Calculated properties

Formula	Case	Method	Remark	Result
CH3C on NiSi(111) with mixed Ni/Si termination	periodic surface cell of 1.16 square nanometres	optB88-vdW//rev-vdW-DF2	not checked against measurements; the surface itself rearranges; at best metastable in rev-vdW-DF2; a forced packing, past saturation	adsorbate formation energy averaged over the layer, 11.2 nm⁻², with chemical potentials set by CH4(g) and H2(g) 2.70 eV
amorphous phase of InGaZnO4 (270 K/ps quench)	O atom (bonded to 1 In and 3 Zn at 1.95 to 2.12 Å), defect-free quenched configuration #7	HSE06 on r2SCAN geometries	such values missed their lab check; a learned potential made the glass	electric quadrupole coupling constant C_Q of the O-17 nucleus 3.91 MHz
reaction Co(iPr-amd)2(g) + 2 SiH2Cl2(g) → CoSi2(s) + 2 CH3CCH(g) + 4 CH3CN(g) + C2H4(g) + 5 H2(g) + 4 HCl(g)	iPr-amd: N,N'-diisopropylacetamidinate	rev-vdW-DF2	this method missed its lab check, putting depositions too far uphill	electronic reaction energy ΔEr 11.77 eV; ΔrG at 200 °C, pi = 1 bar for every gas 0.87 eV; ΔrG at 300 °C, pi = 1 bar for every gas -1.04 eV; ΔrG at 400 °C, pi = 1 bar for every gas -2.95 eV
methyl-functionalized amorphous SiO2 representing SiOCH (Si-CH3 density 2.8 nm⁻², OH density 1.4 nm⁻²) after the surface reaction O-H* + MoOF4 → O-MoOF3* + HF	H2 adsorbed, 1.45 nm² periodic slab model	r2SCAN+rVV10	not checked against measurements; one patch of a glass that a learned potential made; the reference surface relaxed to a lower form; the slab may have a lower form	energy of molecular adsorption, with negative values meaning bound -0.11 eV
gas-phase reaction SiH2(NMe2)2 + HF → SiHF(NMe2)2 + H2	-	ωB97M(2)//PBE0-D3(BJ)	-	enthalpy of reaction at 298 K -150.6 kJ mol⁻¹
CH3OH(ads) → CH2OH(ads) + H(ads) on Rh(111) at a CO precoverage of 6.0 nm⁻²	periodic surface cell of 1.01 square nanometres	r2SCAN+rVV10//rev-vdW-DF2	the same calculation in rev-vdW-DF2 missed its lab check on clean surfaces' barriers; any barrier to entering the layer is left out; the slab's lower magnetic state isn't used	TS energy vs. gas-phase reactant -0.59 eV
pristine iridium (111) substrate	Hf atom (in Cl3Hf; bonded to 3 Cl, and to 3 Ir of the surface) of the adsorbed product of the step HfCl4 → HfCl3* + Cl*, adsorbed at an areal density of 0.98/nm²	r2SCAN ΔSCF on r2SCAN+rVV10 geometries	its lab check passed, but had no case like this; its calibration, in a metal, may not carry over; the product may have lower forms; less sure for a transition metal in a compound	EB(Hf 4f7/2) (EF = 0, calibrated to one experimental line) 15.61 eV
isolated system of one neutral iodine atom and one neutral platinum atom	lowest state found, impact parameter b = 0, vs. Ecm	scalar-relativistic LDA	not checked against measurements	apsis of the collision at 300 eV 1.021 Å; apsis of the collision at 1000 eV 0.767 Å; apsis of the collision at 3000 eV 0.565 Å